Computed values

At the r²SCAN+rVV10 level, monoclinic Li2Se2Zn [P2/m] shows an average volume per atom of 18.8 Å³ per atom.
At the r2SCAN level, NaCa2IO6 [P21/c] shows an average volume per atom of 12.7 Å³ per atom.